gaseous SnH2I2, name: dihydridodiiodotin by ωB97M-V//ωB97X-D3(BJ) → ΔE_relax (cation, neutral geometry → cation geometry) -0.63 eV, anion energy change on optimisation from the neutral molecule's geometry -1.39 eV
amorphous GaZnO_x (Ga/Zn = 1/5), O atom (neighbours Ga at 1.85 Å (which has 3 O), Zn at 1.95 Å (4 O), Zn at 1.95 Å (3 O); 2.36 Å from the defect) at an O vacancy holding one H (charge 0; as H on metal; the missing O was bonded to 1 Ga and 3 Zn; nearest metals Ga at 1.7 Å, Zn at 2.0 Å, Zn at 2.0 Å, Zn at 2.2 Å and Zn at 3.1 Å) by LAK on r²SCAN geometries (remark: not checked against measurements; a learned potential made the glass; this form is never the stable one in HSE06) → ¹⁷O a_iso -35.9 MHz, smallest-magnitude principal value of the ¹⁷O hyperfine tensor -27.1 MHz, intermediate-magnitude principal value of the ¹⁷O hyperfine tensor -27.2 MHz, ¹⁷O hyperfine tensor eigenvalue of greatest magnitude -53.5 MHz
anatase polymorph of TiO₂, (112) epitaxial film at a biaxial misfit strain of -1%, C2/c phase by LDA (remark: not checked against measurements) → calculated bandgap 2.09 eV
Ge-doped Pca21 ZrO₂, 12.5% of cation sites, with (100)-layered dopants occupying adjacent cation planes in sequence, Zr₂₈Ge₄O₆₄ cell at zero stress, coherent polarization reversal in which polar layers become spacers and vice versa by r²SCAN+rVV10 (remark: this method missed its lab check; real films switch at far lower fields) → intrinsic coercive field for forward switching, from the steepest slope of the energy path 8.1 MV/cm, homogeneous-switching coercive field from the path's steepest slope, backward 7.1 MV/cm